Crystal & Space group & experiment & Method & Result \\
\hline
HfNbInC & P-3m1 & - & r2SCAN meta-GGA & ρ 9.92 g/cm^3; energy above the convex hull of competing phases 13 meV/atom; cohesive energy 6.37 eV per atom; electronic density of states at the Fermi level N(E$_F$) 0.26 per eV per atom \\
AgIn$_2$AsS$_2$ & I-4m2 & - & r2SCAN meta-GGA & ρ 5.09 g/cm^3; energy above the convex hull of competing phases 33 meV/atom; cohesive energy 3.22 eV per atom \\
ordered CuGa$_{0.5}$Al$_{0.5}$Se$_2$ & I-4 & - & r2SCAN meta-GGA & ρ 5.16 g/cm^3; energy above the convex hull of competing phases 1 meV/atom; cohesive energy 3.70 eV per atom \\
Mn$_6$FeCo$_5$ & Immm & - & r2SCAN meta-GGA & ρ 7.94 g/cm^3; energy above the convex hull of competing phases 132 meV/atom; cohesive energy 4.06 eV per atom; electronic density of states at the Fermi level N(E$_F$) 0.56 per eV per atom \\
half-Heusler lithium zinc arsenide & - & density 4.58 g/cm³ (zincblende) & r2SCAN meta-GGA & ρ 4.75 g/cm^3; energy above the convex hull of competing phases -123 meV/atom; cohesive energy 2.60 eV per atom \\
Hf$_3$TaN$_2$ & Cmcm & - & r2SCAN meta-GGA & ρ 13.91 g/cm^3; energy above the convex hull of competing phases 102 meV/atom; cohesive energy 7.34 eV per atom; electronic density of states at the Fermi level N(E$_F$) 0.34 per eV per atom \\
Hf$_6$C & R-3 & - & r2SCAN meta-GGA & ρ 12.78 g/cm^3; energy above the convex hull of competing phases 51 meV/atom; electronic density of states at the Fermi level N(E$_F$) 0.50 per eV per atom \\
DyTiSbO6 & Pna21 & - & r2SCAN meta-GGA & ρ 6.76 g/cm^3; energy above the convex hull of competing phases -19 meV/atom \\
Sn$_5$S$_6$ & C2/m & - & r²SCAN+rVV10 & ρ 4.58 g/cm^3; energy above the convex hull of competing phases 75 meV/atom; cohesive energy 3.70 eV per atom \\
Y$_2$SeI$_2$ & R-3m & - & rev-vdW-DF2 & ρ 5.45 g/cm^3; energy above the convex hull of competing phases -52 meV/atom; electronic density of states at the Fermi level N(E$_F$) 0.35 per eV per atom \\
vacancy-ordered double perovskite cesium hexachlorotungstate(IV) & - & - & r²SCAN+rVV10 & ρ 4.17 g/cm^3; energy above the convex hull of competing phases -56 meV/atom; cohesive energy 3.76 eV per atom \\
ordered Mg$_{0.5}$Cd$_{0.5}$Se & I-42d & - & r²SCAN+rVV10 & ρ 4.50 g/cm^3; energy above the convex hull of competing phases 13 meV/atom; cohesive energy 3.22 eV per atom \\
CaSmGa4 & F-43m & - & r2SCAN meta-GGA & ρ 6.44 g/cm^3; energy above the convex hull of competing phases 158 meV/atom; electronic density of states at the Fermi level N(E$_F$) 0.49 per eV per atom \\
Ag$_4$Zn$_3$ & I4/mmm & - & r2SCAN meta-GGA & ρ 9.44 g/cm^3; energy above the convex hull of competing phases 16 meV/atom; electronic density of states at the Fermi level N(E$_F$) 0.25 per eV per atom \\
cuprostibite (dicopper antimonide) & - & density 8.42 g/cm³ (cuprostibite, calculated from cell, natural mineral, X-ray) & r²SCAN+rVV10 & ρ 8.66 g/cm^3; energy above the convex hull of competing phases 23 meV/atom; cohesive energy 3.66 eV per atom; electronic density of states at the Fermi level N(E$_F$) 0.26 per eV per atom \\
Na$_2$ZrN$_2$ & P-3m1 & - & rev-vdW-DF2 & ρ 3.22 g/cm^3; energy above the convex hull of competing phases 138 meV/atom; electronic density of states at the Fermi level N(E$_F$) 0.24 per eV per atom \\
ordered Sn$_{0.25}$Ge$_{0.25}$Si$_{0.5}$ & I-42d & - & r2SCAN meta-GGA & ρ 4.26 g/cm^3; energy above the convex hull of competing phases 100 meV/atom; cohesive energy 4.01 eV per atom \\
SrBiS2F & P4/nmm & - & rev-vdW-DF2 & ρ 5.52 g/cm^3; energy above the convex hull of competing phases 4 meV/atom \\
orthorhombic CrVO4 & Cmcm & - & r2SCAN meta-GGA & ρ 4.04 g/cm^3; energy above the convex hull of competing phases -4 meV/atom; cohesive energy 5.75 eV per atom \\
tungsten sulfoselenide (WSeS) & Pnma & - & r²SCAN+rVV10 & ρ 8.35 g/cm^3; energy above the convex hull of competing phases 2 meV/atom; cohesive energy 5.49 eV per atom \\
AgSnTe$_2$ & P4/mmm & - & r2SCAN meta-GGA & ρ 7.12 g/cm^3; energy above the convex hull of competing phases 65 meV/atom; cohesive energy 2.80 eV per atom; electronic density of states at the Fermi level N(E$_F$) 0.54 per eV per atom \\
MgRh$_2$S$_4$ & Fd-3m & - & r2SCAN meta-GGA & ρ 4.60 g/cm^3; energy above the convex hull of competing phases 31 meV/atom; cohesive energy 4.37 eV per atom \\
SrAlGeF & P3m1 & - & r2SCAN meta-GGA & ρ 4.14 g/cm^3; energy above the convex hull of competing phases 124 meV/atom; cohesive energy 4.31 eV per atom \\
MgTe & F-43m & MgTe (phase not stated): cohesive energy 2.86 eV per atom (heats of formation); MgTe (wurtzite, P63mc): density 3.85 g/cm³ & r²SCAN+rVV10 & ρ 3.77 g/cm^3; energy above the convex hull of competing phases -494 meV/atom; cohesive energy 3.18 eV per atom \\